Computed values

Q: What does MACE-MPA-0 (machine-learned potential) give for a neutral missing carbon atom in wurtzite SnC (36-atom cell, Sn-rich growth conditions)?
A: The defect formation enthalpy ΔHf is 1.23 eV.